First-principles data

When a Mn_Sr center in orthorhombic strontium bismuth tantalate (No. 36) is calculated with HSE06, the nearest-neighbor Mn-O distance (charge state +5) is 1.83 Å, the off-centre displacement of the Mn atom at charge +5 is 1.12 Å, the nearest-neighbor Mn-O distance (charge state +3) is 1.72 Å, the off-centre displacement of the Mn atom at charge +3 is 1.03 Å, the nearest-neighbor Mn-O distance (charge state +2) is 1.78 Å and the off-centre displacement of the Mn atom at charge +2 is 1.21 Å.